When a randomly mixed alloy of Bi1.267Sb0.733Te3 (R-3m, no. 166) is calculated with HSE06, the gaps to the conduction edge at other points (near k = (0, 0.07, 1.04)) is 0.86 eV, the gaps to the conduction edge at other points (zone-boundary point k = (0.5, 0, 0.5)) is 0.96 eV, the gaps to the conduction edge at other points (near k = (0.07, 0.07, 0)) is 0.97 eV and the gaps to the conduction edge at other points (near k = (0.23, 0, 0.8)) is 1.06 eV.

We ran r2SCAN on a (001)-oriented CoGa2Se4 surface (I-4, no. 82) (terminated by a half layer of Ga, with 2 Se beneath, from the bulk band edges) and found that its electron affinity is 4.50 eV.

We ran r2SCAN with HSE06 band edges on interstitial Zr in HfZrO4 (P-1) (remark: further charges may be stable) and found that its transition level above valence band (+4/+3) is 2.79 eV, its transition level below conduction band (+4/+3) is 2.59 eV, its transition level above valence band (+3/+2) is 3.51 eV, its transition level below conduction band (+3/+2) is 1.87 eV, its transition level above valence band (+2/+1) is 3.88 eV and its transition level below conduction band (+2/+1) is 1.50 eV.

When a substitutional lithium impurity at the indium site (LiIn) in ZnInGaO4 (R3m, no. 160) is calculated with r2SCAN with HSE06 band edges, the transition level above valence band (-1/-2) is 1.27 eV and the transition level below conduction band (-1/-2) is 1.73 eV.

We ran r2SCAN on the complex formed by a substitutional chlorine impurity at the oxygen site and interstitial oxygen (Cl(O)–O(i)) in baddeleyite (ZrO2) (remark: Cl_O–O_i(+3) has rearranged away from the named sites) and found that its metastable transition level above valence band (+3/+2) is 0.75 eV.

We ran r2SCAN on a (001)-oriented Ce2WC2 surface (P4_2/mnm, no. 136) (terminated by 2 Ce, with C beneath) and found that its surface energy is 1.08 J/m2.

When a hydrogen interstitial defect (H(i)) in BaSc2Si3O10 (P2_1/m, no. 11) is calculated with HSE06, the transition level above valence band (+1/-1) is 4.35 eV and the transition level below conduction band (+1/-1) is 2.49 eV.

When a (10-11)-oriented PdAuBi2 surface (P-3m1, no. 164) (terminated by a half layer of Pd, with Bi beneath) is calculated with r2SCAN, the work function is 4.41 eV.

When a (001)-oriented CaY2O4 surface (Pnma, no. 62) (O-terminated, with O and Ca beneath) is calculated with r2SCAN, the tensile surface stress averaged over directions is 0.2 N/m.

We ran HSE06 on C on N's site next to Ti on Al's site in wurtzite AlN (P63mc) and found that its transition level above valence band (+1/0) is 0.68 eV, its transition level below conduction band (+1/0) is 4.92 eV, its transition level above valence band (0/-1) is 4.71 eV and its transition level below conduction band (0/-1) is 0.89 eV.

When a (001)-oriented Hf2Pd surface (I4/mmm, no. 139) (Pd-terminated, with Hf beneath and, on the other side, Hf-terminated, with Hf beneath) is calculated with r2SCAN, the mean surface energy is 1.87 J/m² and the mean tensile surface stress averaged over directions is 1.3 N/m.

When the (100) surface of Y6Zn23 (Fm-3m) (ending in 4 Zn over 4 Zn and Y) is calculated with r2SCAN, the work function is 4.15 eV.

We ran HSE06 on Se vacancy in CdSe (P63mc) (site 2b at 1/3 2/3 0.44) (remark: further charges may be stable) and found that its transition level above valence band (+2/0) is 1.12 eV and its transition level below conduction band (+2/0) is 0.43 eV.

When a (0001)-oriented W3Se2S4 surface (P3m1, no. 156) (Se-terminated, with W, Se and S beneath, from the bulk band edges) is calculated with HSE06, the ionization potential is 5.35 eV.

When a (110)-oriented Ge2SiS4 surface (P2_1/c, no. 14) (GeS-terminated, with S beneath, from the bulk band edges) is calculated with r2SCAN+rVV10, the electron affinity is 3.45 eV.

When a missing germanium atom (VGe) in Sr2Ge2Se5 (P2_1/c, no. 14) (4e (0.49, 0.02, 0.69)) is calculated with HSE06 (remark: further charges may be stable), the transition level above valence band (+2/0) is 0.99 eV, the transition level below conduction band (+2/0) is 1.16 eV, the transition level above valence band (0/-1) is 1.49 eV, the transition level below conduction band (0/-1) is 0.65 eV, the transition level above valence band (-1/-2) is 1.52 eV and the transition level below conduction band (-1/-2) is 0.63 eV.